Calculations on one N atom replacing one O atom in amorphous In-Ga-Zn oxide (In:Ga:Zn atomic ratio 2:3:1) (at an O site with original Ga–O bonds of 1.95 and 2.12 Å and In–O bonds of 2.13 and 2.30 Å) with hybrid DFT (HSE06) (remark: a learned potential made the glass; not checked against measurements, and a related check on crystals missed; one site in one model) yield a transition level above valence band (+1/-1) of 1.52 eV.
With DD-r2SCAN, we obtain for a Ba substitutional on Hf in m-HfO2 (net magnetization 0 μB (q = 0), 1 μB (q = -1)) (remark: one charge is never the lowest (negative U)) a transition level above valence band (0/-1) of 1.96 eV and a transition level below conduction band (0/-1) of 4.62 eV.
Calculations on H in an interstitial position in InP (lowest-energy configuration for each charge state) with hybrid DFT (HSE06) yield a transition level above valence band (+1/-1) of 1.32 eV, a pressure coefficient of the transition level's height above the valence band (+1/-1) of -42 meV/GPa and a pressure coefficient of the transition level's depth below the conduction band (+1/-1) of 130 meV/GPa.
With hybrid DFT (HSE06), we obtain for an In substitutional on Ge in GeSi3 (space group P-4m2) (alloy with ordered site occupancies) (remark: may be too deep; this method missed its lab check) a transition level above valence band (0/-1) of 0.14 eV and a transition level below conduction band (0/-1) of 0.78 eV.
Calculations on the N–O complex (N_C–O_C) in 4H-SiC (space group P63mc) (lowest-energy configuration for each charge state) with DFT (r2SCAN) (remark: its two charges lie on unlike sites or axes; not checked against measurements) yield a transition level above valence band (+1/-1) of 2.41 eV, a pressure coefficient of the transition level's height above the valence band (+1/-1) of 13 meV/GPa and a pressure coefficient of the transition level's depth below the conduction band (+1/-1) of -10 meV/GPa.
With DD-RSH-CAM, we obtain for an Al substitutional on Si in alpha-quartz SiO2 (remark: a lower state may be missing; the host's gap may be too wide; this method missed its lab check) a transition level above valence band (+3/+1) of 1.10 eV, a transition level below conduction band (+3/+1) of 9.83 eV, a transition level above valence band (+1/0) of 2.29 eV, a transition level below conduction band (+1/0) of 8.63 eV, a transition level above valence band (0/-1) of 3.54 eV and a transition level below conduction band (0/-1) of 7.38 eV.
Calculations on C in an interstitial position in Ge (net magnetization 0 μB (q = 0), 1 μB (q = -1)) with HISS (remark: the spin is unsure; this method missed its lab check) yield a transition level above valence band (0/-1) of 0.75 eV and a transition level below conduction band (0/-1) of 0.31 eV.
With r2SCAN with HSE06 band edges, we obtain for a Zn substitutional on Zr in ZrHfO4 (space group Cmmm) (remark: the host's gap may be too narrow; the carriers probably lie mostly on the host's atoms) a transition level above valence band (+3/+2) of 0.71 eV and a transition level below conduction band (+3/+2) of 4.59 eV.